Calculated properties

r²SCAN ΔSCF on r²SCAN+rVV10 geometries predicts that an O atom (bonded to C and Ti, and to Si of the surface; one of 3 alike) of intact adsorbed Ti(OMe)4 on bare CoSi2(111), ending in a Si-Co-Si trilayer (coverage 0.91 per nm²) (remark: its lab check passed, but had no case like this) has an O 1s BE (vs. E$_F$, one-point calibration to experiment) of 532.83 eV.
optB88-vdW//rev-vdW-DF2 predicts that PH* → H* + P* on Rh(100) (remark: not checked against measurements) has an energy change of the surface reaction, each species adsorbed on its own of -0.39 eV.
r²SCAN predicts that the complex formed by Hf incorporated on the Si sublattice and Hf incorporated on the Si sublattice (Hf$_\text{Si}$–Hf$_\text{Si}$) in quartz (SiO$_2$) in P3$_2$21, No. 154 (most favourable atomic arrangement for each defect charge) (remark: the pair may not be bound; not checked against measurements) has a trap level E$_t$ − E$_v$ (0/-) of 6.18 eV, a shift per unit pressure of the (0/-1) defect level measured from the valence band edge, E$_T$ − E$_V$ of 41 meV/GPa and a pressure coefficient of E$_C$ − ε(0/-1) of 52 meV/GPa.
r²SCAN predicts that the complex formed by a N self-interstitial and Sc incorporated on the Ga sublattice (N$_\text{i}$–Sc$_\text{Ga}$) in hexagonal GaN (spin-polarized, total moment 2 μB at charge state +1 and 1 μB at charge state 0) (remark: such values missed their lab check) has a lattice relaxation energy in charge state +1, starting from the relaxed structure of charge state 0 of 0.83 eV, a Huang-Rhys parameter for charge state +1, from the relaxed geometry of charge state 0 of 26, a 1D effective phonon energy ħΩ, charge +1, +1/0 CCD of 28 meV, a lattice relaxation energy in charge state 0, starting from the relaxed structure of charge state +1 of 1.09 eV, a Huang-Rhys parameter for charge state 0, from the relaxed geometry of charge state +1 of 23 and a 1D effective phonon energy ħΩ, charge 0, +1/0 CCD of 44 meV.